compound	symmetry	theory	remark	result
Ca₂NiPd	No. 225	HSEsol	doubtful: a missing or small moment may come from starting with too little spin, or none	lowest ω_opt(Γ) (< 0 if imaginary) 76.57 cm⁻¹
BaAgGe	No. 129	SOGGA	-	ΔHf -0.38 eV/atom
Ir3Co	Pm-3m	PET-OMat-S (machine-learned potential)	-	volume per atom 13.6 Å^3/atom
LaAuMgSb₂	No. 156	PBEsol	-	volume per atom 29.2 Å^3/atom